DFT results

Formula  Symmetry  System  Functional  Remark  Result
Zn$_{2}$CdTeIBr$_{3}$  P3m1  -  Meep, on r²SCAN  -  wire-grid extinction ratio at 193 nm 32.9 dB; wire-grid transmittance at 193 nm 28 %
GaPb$_{2}$SbO$_{6}$  R3  -  Meep, on r²SCAN with the gap of HSE06  -  wire-grid extinction ratio at 193 nm 27.5 dB; wire-grid transmittance at 193 nm 29 %
double perovskite barium indium niobate  -  -  Meep, on r²SCAN with the gap of HSE06  -  wire-grid extinction ratio at 193 nm 40.0 dB; wire-grid transmittance at 193 nm 19 %
thortveitite-type cadmium pyrovanadate  -  gap: HSE06, wavelength: 193, period: 100, width: 30, height: 150  Meep, on r²SCAN with the gap of HSE06  -  wire-grid extinction ratio at 193 nm 23.0 dB; wire-grid transmittance at 193 nm 35 %
Mg2Hg2Te3I2  P-3m1  -  Meep, on r²SCAN+rVV10  -  wire-grid extinction ratio at 193 nm 24.2 dB; wire-grid transmittance at 193 nm 29 %
Ge$_{2}$MoN$_{4}$  P6$_{3}$/mmc  gap: HSE06, wavelength: 193, period: 100, width: 30, height: 150  an index that was given by hand  with an index that was given by hand  wire-grid extinction ratio at 193 nm 43.9 dB; wire-grid transmittance at 193 nm 28 %; film's refractive index n at 193 nm 2.17; film's extinction coefficient k at 193 nm 1.22
ZnBaOTe  R3m  -  Meep, on r²SCAN with the gap of HSE06  -  wire-grid extinction ratio at 193 nm 30.4 dB; wire-grid transmittance at 193 nm 26 %
TaTiGdCaO$_{7}$  Imma  -  Meep, on r²SCAN with the gap of HSE06  -  wire-grid extinction ratio at 193 nm 34.8 dB